PBE run on Ba2SrHf3O9 (Cmmm) (remark: doubtful) finished: hole mass (harmonic mean over directions) = 1.262 m_e
RPBE+D3 run on Cs₂NaI₃ (P3̄m1) (remark: doubtful) finished: hole mass (harmonic mean over directions) = 1.895 m_e
PBE+U run on zinc-blende CuI finished: hole mass (harmonic mean over directions) = 0.431 m_e; vs measured: hole mass 1.4 m_e (from emission band temperature shift, exciton-electron collision emission)
PBE run on CdZnSn₂O₆ (R3), (101̄0) plane strained biaxially by -2.25%, remaining dimensions unchanged (remark: doubtful) finished: hole mass (harmonic mean over directions) = 2.748 m_e